Relaxed structures from a DFT study of the ligand transfer F* + Ga(CH3)3 → CH3* + GaF(CH3)2, which hands CH3 to a top Zr atom (originally bonded to 6 F) on β-ZrF4(100)

They can include metastable forms and reference structures, such as a clean host or a free molecule. Learned potentials proposed many of the starting structures, and made any amorphous part.

A slab (C3F128GaH9Zr32), relaxed in r2SCAN+rVV10 with the first 54 atoms held:
173
Lattice="12.5928 0 0 3.1541 12.1914 0 0 0 30" pbc="T T F"
F 8.293 0.229 6.013
F 3.203 1.425 6
F 3.574 6.325 6.014
F 11.076 7.521 6
F 10.513 4.226 6.604
F 6.764 6.041 6.618
F 5.794 10.322 6.604
F 14.638 12.137 6.617
F 1.495 4.386 6.896
F 9.369 10.482 6.896
F 5.878 0.895 7.079
F 13.751 6.991 7.079
F 4.005 3.724 7.285
F 11.879 9.819 7.285
Zr 4.113 1.719 7.613
Zr 2.83 5.574 7.57
Zr 11.987 7.815 7.613
Zr 10.704 11.67 7.57
F 10.845 2.102 8.087
F 6.126 8.197 8.088
F 8.74 5.354 8.188
F 4.021 11.45 8.188
F 11.486 5.972 8.32
F 6.767 12.068 8.32
F 4.787 5.819 8.4
F 12.66 11.915 8.4
Zr 11.532 0.152 8.48
Zr 10.416 4.125 8.471
Zr 6.812 6.248 8.48
Zr 5.697 10.221 8.471
F 7.436 0.999 9.049
F 2.662 2.151 9
F 2.717 7.094 9.049
F 10.536 8.247 9.001
F 0.376 1.393 9.327
F 5.309 2.244 9.284
F 8.855 3.015 9.265
F 12.305 3.808 9.312
F 6.688 4.335 9.289
F 8.249 7.488 9.327
F 13.182 8.34 9.285
F 4.135 9.111 9.265
F 7.586 9.904 9.312
F 14.561 10.431 9.289
F 2.225 4.56 9.396
F 10.1 10.656 9.396
F 10.72 0.757 10.428
Zr 7.088 2.545 10.386
Zr 1.327 2.974 10.4
F 10.132 5.055 10.414
F 6.001 6.853 10.428
Zr 2.369 8.641 10.386
Zr 9.201 9.069 10.4
F 5.413 11.15 10.414
F 6.204 0.955 11.44
F 1.832 1.193 11.447
F 14.08 7.048 11.434
F 9.705 7.287 11.448
F 8.639 1.643 11.493
F 3.093 3.343 11.496
F 8.029 4.053 11.465
F 13.392 4.643 11.538
F 3.921 7.74 11.491
F 10.963 9.437 11.498
F 3.311 10.15 11.459
F 8.67 10.739 11.538
F 12.28 2.46 11.564
F 5.623 3.476 11.556
F 7.562 8.555 11.565
F 13.499 9.573 11.559
Zr 9.382 5.391 12.346
Zr 4.662 11.485 12.342
F 12.212 0.096 12.361
Zr 10.607 1.464 12.366
F 10.29 3.487 12.388
F 7.493 6.192 12.367
Zr 5.888 7.561 12.367
F 5.573 9.584 12.39
F 5.09 5.687 12.75
F 11.388 5.683 12.773
F 6.668 11.783 12.771
F 12.961 11.784 12.751
F 2.691 5.18 13.132
F 12.476 7.885 13.149
F 10.56 11.272 13.131
F 4.608 1.791 13.166
Zr 4.302 3.819 13.175
Zr 13.404 5.991 13.151
Zr 12.174 9.914 13.178
Zr 8.681 12.082 13.155
F 2.192 7.369 13.949
F 1.508 0.656 13.961
F 6.913 1.265 13.952
F 9.305 1.792 13.989
F 2.662 2.847 14.042
F 13.082 4.046 14.031
F 8.63 4.334 14.034
F 9.381 6.757 13.963
F 4.584 7.888 13.984
F 8.359 10.133 14.029
F 3.894 10.431 14.02
F 11.808 1.855 14.077
F 6.228 3.66 14.065
F 7.083 7.953 14.082
F 10.541 8.942 14.06
F 14.089 9.754 14.078
F 4.883 0.174 15.096
Zr 0.979 2.311 15.127
Zr 7.811 2.72 15.117
F 4.166 4.613 15.108
F 12.754 6.289 15.086
Zr 8.843 8.407 15.138
Zr 3.099 8.819 15.123
F 12.034 10.724 15.109
F 4.858 9.285 16.129
F 0.251 0.672 16.24
F 8.21 0.951 16.214
F 2.622 1.478 16.211
F 6.042 2.202 16.189
F 9.578 3.161 16.154
F 8.104 6.759 16.232
F 3.497 7.037 16.201
F 10.479 7.582 16.228
F 13.928 8.298 16.202
F 1.871 3.898 16.257
F 9.74 10.004 16.256
F 12.146 3.038 16.443
F 7.365 4.223 16.511
F 7.435 9.128 16.479
F 15.232 10.33 16.513
Zr 4.488 1.114 17.047
Zr 12.361 7.213 17.035
Zr 3.338 5.134 17.055
F 11.423 5.363 17.053
Zr 11.209 11.231 17.053
F 6.714 11.453 17.116
F 5.397 5.713 17.193
F 13.264 11.814 17.194
F 4.106 3.207 17.346
F 11.981 9.301 17.34
F 14.071 6.057 17.434
F 9.357 12.159 17.445
Zr 10.726 3.547 17.918
Zr 7.306 5.728 17.914
Zr 15.173 11.836 17.91
Zr 5.991 9.621 17.956
F 9.236 5.135 18.195
F 4.492 11.222 18.241
F 11.656 1.565 18.42
F 6.943 7.637 18.454
F 4.508 8.625 18.629
F 9.286 2.598 18.727
F 4.249 1.115 18.905
F 3.46 5.219 18.92
F 12.1 7.182 18.892
F 11.339 11.308 18.919
F 11.856 4.109 19.359
F 6.771 4.828 19.467
F 6.918 10.153 19.504
F 14.645 11.013 19.507
H 9.963 6.213 20.724
H 9.098 4.665 20.95
H 10.833 2.003 21.4
C 9.843 5.342 21.375
H 1.473 5.049 21.452
H 13.092 6.53 21.457
H 12.591 2.091 21.652
Ga 11.584 4.457 21.668
C 13.2 5.54 21.902
C 11.627 2.509 21.954
H 9.438 5.706 22.323
H 11.487 2.263 23.009
H 13.422 5.673 22.964

A slab (C3F128GaH9Zr32), relaxed in r2SCAN+rVV10 with the first 54 atoms held:
173
Lattice="12.5928 0 0 3.1541 12.1914 0 0 0 30" pbc="T T F"
F 8.293 0.229 6.013
F 3.203 1.425 6
F 3.574 6.325 6.014
F 11.076 7.521 6
F 10.513 4.226 6.604
F 6.764 6.041 6.618
F 5.794 10.322 6.604
F 14.638 12.137 6.617
F 1.495 4.386 6.896
F 9.369 10.482 6.896
F 5.878 0.895 7.079
F 13.751 6.991 7.079
F 4.005 3.724 7.285
F 11.879 9.819 7.285
Zr 4.113 1.719 7.613
Zr 2.83 5.574 7.57
Zr 11.987 7.815 7.613
Zr 10.704 11.67 7.57
F 10.845 2.102 8.087
F 6.126 8.197 8.088
F 8.74 5.354 8.188
F 4.021 11.45 8.188
F 11.486 5.972 8.32
F 6.767 12.068 8.32
F 4.787 5.819 8.4
F 12.66 11.915 8.4
Zr 11.532 0.152 8.48
Zr 10.416 4.125 8.471
Zr 6.812 6.248 8.48
Zr 5.697 10.221 8.471
F 7.436 0.999 9.049
F 2.662 2.151 9
F 2.717 7.094 9.049
F 10.536 8.247 9.001
F 0.376 1.393 9.327
F 5.309 2.244 9.284
F 8.855 3.015 9.265
F 12.305 3.808 9.312
F 6.688 4.335 9.289
F 8.249 7.488 9.327
F 13.182 8.34 9.285
F 4.135 9.111 9.265
F 7.586 9.904 9.312
F 14.561 10.431 9.289
F 2.225 4.56 9.396
F 10.1 10.656 9.396
F 10.72 0.757 10.428
Zr 7.088 2.545 10.386
Zr 1.327 2.974 10.4
F 10.132 5.055 10.414
F 6.001 6.853 10.428
Zr 2.369 8.641 10.386
Zr 9.201 9.069 10.4
F 5.413 11.15 10.414
F 6.203 0.96 11.448
F 14.083 7.047 11.44
F 9.705 7.284 11.448
F 1.833 1.198 11.451
F 8.64 1.644 11.495
F 3.098 3.347 11.49
F 8.029 4.052 11.468
F 3.921 7.74 11.483
F 10.965 9.429 11.487
F 3.311 10.154 11.456
F 8.66 10.741 11.532
F 12.279 2.462 11.566
F 5.622 3.473 11.555
F 13.4 4.638 11.55
F 7.566 8.552 11.564
F 13.499 9.576 11.552
Zr 9.383 5.39 12.345
Zr 4.662 11.488 12.343
F 12.212 0.101 12.364
Zr 10.609 1.464 12.369
F 10.289 3.485 12.393
F 7.494 6.19 12.372
Zr 5.888 7.562 12.367
F 5.578 9.587 12.379
F 5.094 5.681 12.747
F 12.962 11.786 12.749
F 11.39 5.679 12.775
F 6.666 11.788 12.779
F 2.695 5.188 13.144
F 12.471 7.882 13.137
F 10.558 11.267 13.096
F 4.614 1.791 13.186
Zr 4.298 3.817 13.169
Zr 13.403 5.995 13.161
Zr 12.172 9.912 13.165
Zr 8.679 12.075 13.158
F 1.495 0.654 13.976
F 6.919 1.24 13.974
F 9.302 1.79 13.992
F 2.642 2.852 14.021
F 8.634 4.332 14.044
F 9.387 6.749 13.962
F 2.173 7.374 13.966
F 4.574 7.885 13.96
F 10.541 8.93 14.049
F 8.37 10.132 14.025
F 3.899 10.429 14.002
F 11.808 1.858 14.095
F 6.243 3.651 14.057
F 13.073 4.066 14.056
F 7.088 7.965 14.075
F 14.078 9.754 14.075
F 4.885 0.16 15.104
Zr 0.977 2.32 15.145
Zr 7.806 2.715 15.11
F 4.188 4.591 15.106
F 12.739 6.313 15.107
Zr 8.855 8.403 15.135
Zr 3.106 8.836 15.124
F 11.996 10.72 15.08
F 9.609 3.169 16.135
F 4.897 9.245 16.089
F 8.231 0.978 16.247
F 2.657 1.498 16.195
F 6.033 2.207 16.179
F 8.077 6.752 16.191
F 3.506 7.03 16.166
F 10.484 7.548 16.24
F 13.948 8.332 16.24
F 0.302 0.703 16.32
F 1.903 3.91 16.254
F 9.752 9.995 16.255
F 2.713 10.374 16.45
F 12.19 3.067 16.484
F 7.455 9.136 16.473
F 7.414 4.186 16.557
Zr 3.368 5.148 17.038
Zr 11.23 11.231 17.043
Zr 4.496 1.108 17.053
F 5.436 5.724 17.144
Zr 12.387 7.234 17.051
F 6.719 11.459 17.148
F 13.273 11.658 17.079
F 11.498 5.354 17.157
F 4.118 3.219 17.379
F 14.103 6.067 17.432
F 11.947 9.283 17.365
F 9.367 12.161 17.444
Zr 10.645 3.581 17.896
Zr 7.322 5.747 17.904
Zr 5.985 9.577 17.935
Zr 15.158 11.839 17.94
F 11.069 1.508 18.095
F 9.29 5.319 18.188
F 4.459 11.035 18.181
F 7.052 7.654 18.463
F 4.582 8.437 18.561
F 9.105 2.927 18.82
F 4.247 1.13 18.918
H 0.72 1.49 18.911
F 3.543 5.311 18.898
F 12.177 7.185 18.92
F 11.383 11.372 18.909
F 14.478 10.681 19.263
F 11.912 3.765 19.382
F 6.814 4.93 19.516
F 6.818 10.143 19.534
C 0.491 1.031 19.878
H 12.067 0.677 20.054
H 1.256 0.335 20.206
H 2.823 3.354 20.505
H 1.858 4.786 20.887
Ga 12.993 2.712 21.056
C 2.041 3.745 21.155
H 10.543 2.419 21.7
C 11.447 2.704 22.242
H 2.415 3.732 22.181
H 11.287 3.683 22.694
H 11.592 1.981 23.048

A slab (C3F128GaH9Zr32), relaxed in r2SCAN+rVV10 with the first 54 atoms held:
173
Lattice="12.5928 0 0 3.1541 12.1914 0 0 0 30" pbc="T T F"
F 8.293 0.229 6.013
F 3.203 1.425 6
F 3.574 6.325 6.014
F 11.076 7.521 6
F 10.513 4.226 6.604
F 6.764 6.041 6.618
F 5.794 10.322 6.604
F 14.638 12.137 6.617
F 1.495 4.386 6.896
F 9.369 10.482 6.896
F 5.878 0.895 7.079
F 13.751 6.991 7.079
F 4.005 3.724 7.285
F 11.879 9.819 7.285
Zr 4.113 1.719 7.613
Zr 2.83 5.574 7.57
Zr 11.987 7.815 7.613
Zr 10.704 11.67 7.57
F 10.845 2.102 8.087
F 6.126 8.197 8.088
F 8.74 5.354 8.188
F 4.021 11.45 8.188
F 11.486 5.972 8.32
F 6.767 12.068 8.32
F 4.787 5.819 8.4
F 12.66 11.915 8.4
Zr 11.532 0.152 8.48
Zr 10.416 4.125 8.471
Zr 6.812 6.248 8.48
Zr 5.697 10.221 8.471
F 7.436 0.999 9.049
F 2.662 2.151 9
F 2.717 7.094 9.049
F 10.536 8.247 9.001
F 0.376 1.393 9.327
F 5.309 2.244 9.284
F 8.855 3.015 9.265
F 12.305 3.808 9.312
F 6.688 4.335 9.289
F 8.249 7.488 9.327
F 13.182 8.34 9.285
F 4.135 9.111 9.265
F 7.586 9.904 9.312
F 14.561 10.431 9.289
F 2.225 4.56 9.396
F 10.1 10.656 9.396
F 10.72 0.757 10.428
Zr 7.088 2.545 10.386
Zr 1.327 2.974 10.4
F 10.132 5.055 10.414
F 6.001 6.853 10.428
Zr 2.369 8.641 10.386
Zr 9.201 9.069 10.4
F 5.413 11.15 10.414
F 6.205 0.952 11.433
F 1.831 1.191 11.447
F 14.073 7.053 11.438
F 9.706 7.291 11.448
F 8.639 1.643 11.49
F 3.089 3.344 11.501
F 8.031 4.053 11.46
F 13.392 4.644 11.537
F 3.92 7.738 11.496
F 10.975 9.443 11.481
F 3.312 10.146 11.467
F 8.675 10.735 11.544
F 12.282 2.459 11.565
F 5.625 3.479 11.558
F 7.559 8.556 11.564
F 13.5 9.572 11.556
Zr 9.381 5.39 12.342
Zr 4.663 11.484 12.345
F 12.214 0.093 12.363
Zr 10.607 1.465 12.366
F 10.294 3.488 12.389
F 7.49 6.191 12.361
Zr 5.886 7.56 12.369
F 5.571 9.582 12.392
F 5.087 5.69 12.753
F 11.388 5.689 12.773
F 6.669 11.781 12.766
F 12.965 11.783 12.751
F 4.602 1.79 13.144
F 2.687 5.176 13.139
F 10.566 11.286 13.126
Zr 4.302 3.821 13.179
Zr 13.402 5.989 13.157
F 12.478 7.89 13.177
Zr 12.174 9.915 13.168
Zr 8.681 12.089 13.152
F 2.203 7.373 13.934
F 1.514 0.66 13.959
F 6.903 1.273 13.953
F 9.3 1.79 13.98
F 13.081 4.028 14.016
F 8.615 4.33 14.018
F 9.374 6.747 13.958
F 4.593 7.889 14.003
F 10.5 8.952 13.988
F 8.349 10.16 14.045
F 3.916 10.429 14.045
F 11.803 1.844 14.08
F 2.677 2.846 14.065
F 6.214 3.655 14.077
F 7.092 7.955 14.079
F 14.102 9.765 14.065
F 4.864 0.205 15.092
Zr 0.974 2.309 15.126
Zr 7.819 2.721 15.121
F 4.166 4.633 15.115
F 12.787 6.268 15.095
Zr 8.857 8.412 15.118
Zr 3.085 8.815 15.124
F 12.026 10.679 15.107
F 9.567 3.173 16.134
F 10.54 7.59 16.137
F 0.251 0.654 16.229
F 8.209 0.928 16.189
F 2.608 1.49 16.233
F 6.069 2.206 16.218
F 1.863 3.913 16.248
F 8.148 6.786 16.25
F 3.467 7.031 16.222
F 13.909 8.293 16.181
F 4.832 9.24 16.196
F 9.754 9.977 16.26
F 12.153 3.022 16.446
F 7.428 9.154 16.448
F 7.355 4.26 16.486
F 15.221 10.309 16.53
Zr 4.494 1.127 17.037
F 11.421 5.334 17.01
Zr 3.32 5.129 17.053
Zr 12.349 7.2 17.066
Zr 11.217 11.222 17.054
F 6.683 11.471 17.103
F 13.27 11.819 17.154
F 4.112 3.206 17.325
F 5.373 5.718 17.252
F 11.994 9.304 17.377
F 9.347 12.134 17.42
F 14.036 6.045 17.471
Zr 10.729 3.548 17.937
Zr 7.313 5.74 17.906
Zr 6.039 9.645 17.947
Zr 15.165 11.843 17.898
F 9.233 5.146 18.216
F 4.469 11.169 18.261
F 11.677 1.572 18.416
F 6.981 7.661 18.43
F 9.254 2.57 18.657
F 11.747 7.131 18.842
F 4.611 8.6 18.753
F 4.273 1.11 18.898
F 3.392 5.142 18.924
H 14.62 8.389 18.917
F 11.35 11.351 18.916
F 11.716 4.097 19.442
F 7.04 10.172 19.446
F 6.832 4.885 19.501
F 14.545 11.149 19.522
H 14.192 7.041 19.995
C 14.501 8.086 19.967
H 13.709 8.701 20.395
H 4.581 5.915 20.865
Ga 3.654 8.349 20.862
H 3.842 10.961 21.025
C 4.756 6.828 21.429
H 5.818 7.084 21.373
C 4.229 10.096 21.562
H 5.318 10.162 21.601
H 4.545 6.61 22.48
H 3.87 10.182 22.592

A slab (C3F128GaH9Zr32), relaxed in r2SCAN+rVV10 with the first 54 atoms held:
173
Lattice="12.5928 0 0 3.1541 12.1914 0 0 0 30" pbc="T T F"
F 8.293 0.229 6.013
F 3.203 1.425 6
F 3.574 6.325 6.014
F 11.076 7.521 6
F 10.513 4.226 6.604
F 6.764 6.041 6.618
F 5.794 10.322 6.604
F 14.638 12.137 6.617
F 1.495 4.386 6.896
F 9.369 10.482 6.896
F 5.878 0.895 7.079
F 13.751 6.991 7.079
F 4.005 3.724 7.285
F 11.879 9.819 7.285
Zr 4.113 1.719 7.613
Zr 2.83 5.574 7.57
Zr 11.987 7.815 7.613
Zr 10.704 11.67 7.57
F 10.845 2.102 8.087
F 6.126 8.197 8.088
F 8.74 5.354 8.188
F 4.021 11.45 8.188
F 11.486 5.972 8.32
F 6.767 12.068 8.32
F 4.787 5.819 8.4
F 12.66 11.915 8.4
Zr 11.532 0.152 8.48
Zr 10.416 4.125 8.471
Zr 6.812 6.248 8.48
Zr 5.697 10.221 8.471
F 7.436 0.999 9.049
F 2.662 2.151 9
F 2.717 7.094 9.049
F 10.536 8.247 9.001
F 0.376 1.393 9.327
F 5.309 2.244 9.284
F 8.855 3.015 9.265
F 12.305 3.808 9.312
F 6.688 4.335 9.289
F 8.249 7.488 9.327
F 13.182 8.34 9.285
F 4.135 9.111 9.265
F 7.586 9.904 9.312
F 14.561 10.431 9.289
F 2.225 4.56 9.396
F 10.1 10.656 9.396
F 10.72 0.757 10.428
Zr 7.088 2.545 10.386
Zr 1.327 2.974 10.4
F 10.132 5.055 10.414
F 6.001 6.853 10.428
Zr 2.369 8.641 10.386
Zr 9.201 9.069 10.4
F 5.413 11.15 10.414
F 6.19 0.966 11.45
F 1.837 1.2 11.444
F 14.093 7.051 11.443
F 9.706 7.281 11.445
F 8.636 1.641 11.505
F 3.114 3.35 11.467
F 8.027 4.049 11.475
F 3.926 7.736 11.48
F 10.953 9.433 11.507
F 3.313 10.144 11.46
F 8.666 10.748 11.526
F 12.277 2.462 11.559
F 5.622 3.468 11.558
F 13.405 4.637 11.557
F 7.568 8.552 11.564
F 13.494 9.588 11.551
F 12.208 0.092 12.347
Zr 9.385 5.39 12.344
Zr 4.662 11.487 12.341
Zr 10.611 1.463 12.367
F 10.287 3.484 12.387
F 7.5 6.191 12.371
Zr 5.885 7.563 12.367
F 5.581 9.588 12.378
F 5.108 5.682 12.764
F 11.388 5.683 12.767
F 6.674 11.786 12.778
F 12.957 11.794 12.769
F 2.71 5.219 13.117
F 12.474 7.883 13.11
F 10.556 11.255 13.131
F 4.609 1.792 13.236
Zr 4.291 3.82 13.159
Zr 13.401 6 13.166
Zr 12.178 9.911 13.179
Zr 8.681 12.071 13.156
F 1.502 0.649 13.946
F 6.939 1.257 13.934
F 2.59 2.885 13.938
F 9.331 1.809 14.024
F 6.245 3.659 14.049
F 9.391 6.755 13.96
F 2.15 7.364 14.017
F 4.555 7.892 13.955
F 8.381 10.093 13.992
F 3.906 10.425 14.007
F 11.829 1.864 14.061
F 13.069 4.124 14.076
F 8.658 4.326 14.069
F 7.075 7.959 14.075
F 10.579 8.912 14.101
F 14.083 9.744 14.074
F 4.958 0.1 15.113
Zr 0.989 2.321 15.127
Zr 7.792 2.709 15.098
F 4.161 4.558 15.112
F 12.678 6.36 15.116
Zr 8.85 8.398 15.133
Zr 3.109 8.845 15.143
F 12.023 10.714 15.107
F 2.773 1.519 16.05
F 4.886 9.221 16.117
F 8.227 0.934 16.235
F 6.037 2.179 16.165
F 8.032 6.747 16.152
F 3.505 7.017 16.171
F 9.738 9.993 16.249
F 0.425 0.77 16.312
F 9.505 3.13 16.283
F 1.892 3.863 16.29
F 10.445 7.515 16.295
F 13.961 8.368 16.289
F 12.119 3.098 16.372
F 2.718 10.437 16.421
F 7.325 4.206 16.502
F 7.446 9.141 16.469
Zr 4.497 1.094 17.05
Zr 3.349 5.13 17.049
Zr 12.389 7.255 17.053
Zr 11.207 11.216 17.057
F 6.684 11.468 17.145
F 5.39 5.734 17.206
F 13.249 11.545 17.236
F 11.561 5.36 17.288
F 4.133 3.212 17.396
F 14.101 6.065 17.389
F 11.905 9.265 17.372
F 9.357 12.152 17.459
Zr 10.703 3.574 17.905
Zr 7.308 5.748 17.868
F 10.976 1.5 17.984
Zr 5.995 9.568 17.954
Zr 15.174 11.866 17.972
F 9.265 5.247 18.054
F 4.443 10.936 18.209
F 7.118 7.644 18.467
F 4.652 8.36 18.599
F 4.27 1.121 18.919
F 3.449 5.249 18.923
F 12.295 7.242 18.94
F 11.282 11.308 18.94
F 0.515 0.95 19.176
F 12.219 3.582 19.23
F 9.466 3.082 19.268
H 14.275 9.686 19.389
F 6.89 4.874 19.48
F 6.882 10.129 19.526
C 14.528 10.704 19.717
H 2.765 2.763 19.913
H 13.616 11.128 20.155
H 15.293 10.619 20.492
Ga 12.992 2.29 20.629
C 2.188 2.957 20.815
H 10.595 1.535 20.89
H 2.174 4.032 20.996
C 11.411 1.737 21.582
H 2.692 2.468 21.649
H 11.621 0.833 22.155
H 11.088 2.515 22.274

A slab (C3F128GaH9Zr32), relaxed in r2SCAN+rVV10 with the first 54 atoms held:
173
Lattice="12.5928 0 0 3.1541 12.1914 0 0 0 30" pbc="T T F"
F 8.293 0.229 6.013
F 3.203 1.425 6
F 3.574 6.325 6.014
F 11.076 7.521 6
F 10.513 4.226 6.604
F 6.764 6.041 6.618
F 5.794 10.322 6.604
F 14.638 12.137 6.618
F 1.495 4.386 6.896
F 9.369 10.482 6.896
F 5.878 0.895 7.079
F 13.751 6.991 7.079
F 4.005 3.724 7.285
F 11.879 9.819 7.285
Zr 4.113 1.719 7.613
Zr 2.83 5.574 7.57
Zr 11.987 7.815 7.613
Zr 10.704 11.67 7.57
F 10.845 2.102 8.087
F 6.126 8.197 8.088
F 8.74 5.354 8.188
F 4.021 11.45 8.188
F 11.486 5.972 8.32
F 6.767 12.068 8.32
F 4.787 5.819 8.4
F 12.66 11.915 8.4
Zr 11.532 0.152 8.48
Zr 10.416 4.125 8.471
Zr 6.812 6.248 8.48
Zr 5.697 10.221 8.471
F 7.436 0.999 9.049
F 2.662 2.151 9
F 2.717 7.094 9.049
F 10.536 8.247 9.001
F 0.376 1.393 9.327
F 5.309 2.244 9.284
F 8.855 3.015 9.265
F 12.305 3.808 9.312
F 6.688 4.335 9.289
F 8.249 7.488 9.327
F 13.182 8.34 9.285
F 4.135 9.111 9.265
F 7.586 9.904 9.312
F 14.561 10.431 9.289
F 2.225 4.56 9.396
F 10.1 10.656 9.396
F 10.72 0.757 10.428
Zr 7.088 2.545 10.386
Zr 1.327 2.974 10.4
F 10.132 5.055 10.414
F 6.001 6.853 10.428
Zr 2.369 8.641 10.386
Zr 9.201 9.069 10.4
F 5.413 11.15 10.414
F 6.197 0.953 11.436
F 9.716 7.288 11.443
F 1.826 1.192 11.459
F 8.64 1.644 11.491
F 3.098 3.324 11.48
F 8.027 4.057 11.457
F 14.099 7.049 11.458
F 3.922 7.741 11.479
F 10.95 9.446 11.516
F 13.482 9.581 11.53
F 3.305 10.157 11.46
F 8.673 10.749 11.533
F 12.281 2.458 11.568
F 5.622 3.46 11.565
F 13.385 4.636 11.553
F 7.572 8.555 11.567
Zr 9.383 5.394 12.335
F 12.206 0.098 12.383
Zr 10.61 1.465 12.37
F 10.291 3.488 12.384
F 7.5 6.199 12.36
Zr 5.887 7.558 12.365
F 5.576 9.579 12.367
Zr 4.663 11.487 12.351
F 5.098 5.675 12.736
F 12.955 11.784 12.75
F 11.386 5.679 12.778
F 6.665 11.776 12.8
F 2.696 5.185 13.074
F 12.491 7.875 13.121
F 4.588 1.785 13.191
Zr 4.283 3.814 13.167
Zr 13.398 5.984 13.17
Zr 12.191 9.905 13.173
F 10.561 11.258 13.182
Zr 8.688 12.082 13.153
F 6.921 1.298 13.904
F 1.476 0.652 14
F 9.316 1.802 13.981
F 2.618 2.865 14.041
F 8.604 4.347 14.005
F 9.389 6.758 13.962
F 4.554 7.866 13.95
F 14.13 9.707 14.008
F 8.374 10.101 13.995
F 3.933 10.422 14.005
F 11.819 1.878 14.103
F 6.198 3.677 14.079
F 13.095 4.11 14.109
F 2.152 7.28 14.074
F 7.075 7.956 14.083
F 10.59 8.908 14.098
F 4.94 0.141 15.102
Zr 7.809 2.739 15.097
F 4.13 4.648 15.093
F 12.606 6.353 15.129
Zr 8.852 8.407 15.127
Zr 3.125 8.834 15.135
F 12.096 10.69 15.11
Zr 0.959 2.299 15.194
F 9.568 3.23 16.105
F 4.94 9.235 16.077
F 8.223 0.96 16.163
F 2.682 1.469 16.171
F 6.056 2.196 16.167
F 8.063 6.758 16.189
F 3.513 7.075 16.246
F 13.893 8.359 16.198
F 9.76 10.035 16.201
F 1.891 3.85 16.318
F 10.448 7.544 16.311
F 0.3 0.742 16.436
F 2.727 10.348 16.41
F 12.123 3.146 16.459
F 7.342 4.23 16.503
F 7.488 9.148 16.487
Zr 4.515 1.119 17.046
Zr 3.347 5.136 17.034
Zr 12.392 7.264 17.018
Zr 11.226 11.259 17.014
F 6.761 11.464 17.146
F 5.38 5.72 17.215
F 13.236 11.778 17.186
F 4.149 3.223 17.332
F 14.091 6.068 17.331
F 11.552 5.463 17.439
F 11.887 9.287 17.366
F 9.385 12.176 17.443
Zr 7.302 5.742 17.891
Zr 5.999 9.61 17.927
Zr 10.638 3.528 17.963
Zr 15.136 11.785 18.039
F 9.236 5.237 18.189
F 4.499 11.082 18.154
F 11.325 1.565 18.271
F 7.023 7.649 18.445
F 9.018 2.722 18.598
F 4.574 8.504 18.578
F 14.298 10.043 18.829
F 4.299 1.154 18.911
F 3.405 5.194 18.915
F 11.333 11.352 18.895
F 12.741 7.544 18.964
F 6.815 4.952 19.525
F 6.876 10.121 19.523
F 11.482 3.928 19.609
H 3.029 7.249 19.992
C 15.517 12.128 20.186
H 0.44 0.796 20.303
Ga 13.692 8.86 20.313
H 11.252 9.489 20.577
H 11.417 0.188 20.681
H 3.378 11.268 20.684
C 2.634 7.826 20.822
C 12.16 9.68 21.145
H 3.424 8.48 21.194
H 12.284 10.758 21.226
H 2.343 7.141 21.621
H 12.049 9.26 22.146
